Computed values

SrHfO₃ in Cmcm, #63, calcium on the strontium site (Ca_Sr) (4-fold site), 1 out of 8
functional: PET-OMat-S+D3(BJ) (machine-learned potential)
substitution energy: 0.1 eV